Calculated properties

TiNi [R-3m] by r2SCAN meta-GGA => density 6.402 g/cm³, mean distance to the nearest neighbour 2.538 Å, lattice constant a 2.888 Å, lattice constant c 11.48 Å, shortest distance from Ni to another atom 2.538 Å; vs expt.: TiNi (high-temperature phase, Pm-3m): density = 6.45 g/cm³ (Nitinol, near-equiatomic)
cubic WCo₁₂ [Im3̄] by r2SCAN meta-GGA => volume 11.6 Å³/atom
orthorhombic Mg₃Zn₂Se₂Te₃ [Imm2] by vdW-DF-C09 => volume 28.6 Å³/atom
Fe5Si7 [I4mm], -3% biaxial strain in the (001) plane by TASK => net moment 0.44 μB/atom
SrCa3Ni4 [P3m1] by r2SCAN meta-GGA => net moment 0.07 μB/atom
C9H7As3 [P-1] by r²SCAN+rVV10 => theoretical smallest direct gap 0.961 eV
tetragonal Ta₅Ga₃ [I4/mcm] by GAM => density of states within about 0.4 eV of the Fermi level 0.593 states/eV per atom
monoclinic C₂₂H₁₄N₂O₂S [C2/c], biaxial ε∥ = +1.6%, (100) plane by r²SCAN+D3(BJ) => energy relative to the unstrained cell 0.293 meV/atom, mean in-plane stress, positive in tension 0.265 GPa
tetragonal Hf₄CuNi₃Ge₈ [I4̄2m] by PET-OMat-S (machine-learned potential) => lowest optical phonon at the zone centre (negative if imaginary) 84.04 cm⁻¹
monoclinic AgSn₂InTe₄ [P2/m], biaxial ε∥ = -1.5%, (100) plane by HSE06 hybrid DFT => theoretical band gap 0.00 eV
trigonal CV₂ [P3̄m1], +2% biaxial strain in (112̄0), no Poisson relaxation by DFT-LDA => density of states within about 0.2 eV of the Fermi level 0.571 states/eV per atom, mean Fermi velocity 1.994 10⁵ m/s, energy relative to the unstrained cell 14.62 meV/atom, mean in-plane stress, positive in tension 10.83 GPa
hexagonal BaPb₃O₄ [P6̄2c] by r²SCAN+rVV10 => theoretical smallest direct gap 2.385 eV
rhombohedral Cr₂S₃ (chromium(III) sulfide) [R3̄c] by PBEsol+DMFT => theoretical band gap 0.25 eV; vs expt.: Cr2S3 (phase not stated): band gap = 0.9 eV (n-type)
tetragonal Nb₅Pt₃ [P4̄m2] by PET-MAD-S 1.6 (machine-learned potential) => elastic constant C44 32.11 GPa, Poisson's ratio (Hill average) 0.363, longitudinal speed of sound in a polycrystal 4.404 km/s, transverse speed of sound in a polycrystal 2.041 km/s, elastic Debye temperature 266.8 K
rock-salt cesium fluoride by r2SCAN meta-GGA => mean electron mass 0.42 m_e
cubic Ag₆PO₅Br [F4̄3m] by SG4 => lowest optical phonon at the zone centre (negative if imaginary) -53.67 cm⁻¹